With r2SCAN, we obtain for Pr2Ge2O7 (space group Fd-3m) a mean atomic volume of 12.2 Å3/atom.